First-principles data

| crystal | space group | expt. | functional | result |
|---|---|---|---|---|
| Cu2AlSe2S | Cc, monoclinic | - | DFT-r2SCAN | Bader partial charge averaged over Cu sites 0.51 e; Bader partial charge averaged over Al sites 2.26 e; Bader partial charge averaged over Se sites -0.95 e; Bader partial charge averaged over S sites -1.38 e |
| MgWO4 | I41/amd | MgWO4 (wolframite, P2/c): band gap = 4.06 eV (direct, optical absorption) | DFT-r2SCAN | band gap Eg neglecting spin-orbit coupling (r2SCAN) 4.96 eV |
| Sc9HfIn2 | P4/mmm | - | DFT-r2SCAN | bulk modulus K 65 GPa |
| CaNiRhP2 | I-4m2, tetragonal | - | DFT-r2SCAN | occupation n_3d per Ni atom 8.9; centroid of the occupied Ni 3d PDOS (EF = 0) -2.38 eV; occupation n_4d per Rh atom 8.5; centroid of the occupied Rh 4d PDOS (EF = 0) -3.45 eV; occupation n_3p per P atom 3.8; centroid of the occupied P 3p PDOS (EF = 0) -5.00 eV |